Formula  Symmetry  Functional  Remark  Energy of mixing from AuAlS2 and AuAlSe2 in the C2/c structure [meV/atom]
Au2Al2Se3S  P1  HSE06  doubtful: it includes the strain energy of another functional's geometry  8.003